DFT results

[LDA] monoclinic TiMoSeTe3 in C2/m, two-dimensional crystal, 2-layer slab: work function φ = 5.44 eV
[mBEEF] tetragonal SrMgAu5(100) surface in I-4m2, 14.3 Å thin film: work function φ = 4.56 eV
[r²SCAN] Rh2Ni3, (001)-oriented film, thickness ≈ 13 Å, indexed as {110} in the underlying cubic cell (remark: doubtful): work function φ = 4.64 eV
[HSE06] tetragonal MgSc5Ni4(110) surface in P4/mmm, 8.9 Å thin film: work function φ = 3.40 eV
[rev-vdW-DF2] rhombohedral LaPtPdIn(11-20) surface in R3m, 6.9 Å thin film: work function φ = 3.72 eV
[r²SCAN] tetragonal NbCu2Zn3(110) surface in P4/mmm, 6.0 Å thin film: work function φ = 4.50 eV
[r²SCAN] tetragonal La3CoBi(100) surface in I4/mcm, 11.2 Å thin film: work function φ = 2.19 eV
[HISS] monoclinic ordered PtS0.25SeTe0.75 in Pm, two-dimensional crystal, 2-layer slab (remark: doubtful): work function φ = 4.34 eV
[LDA] rhombohedral NaCrSe2(11-20) surface in R3m, 3.7 Å thin film: work function φ = 4.17 eV
[r²SCAN] ordered Hf0.5Ti0.5SSe, tantalum at the hafnium position (TaHf) in a sheet, 1 out of 6: work function φ = 5.33 eV
[optB88-vdW] BaAu in Pnma, (100) surface, 16.5 Å film: work function φ = 2.26 eV
[optPBE-vdW] tetragonal SrMn2C2(100) surface in I4/mmm, 3.5 Å thin film: work function φ = 4.19 eV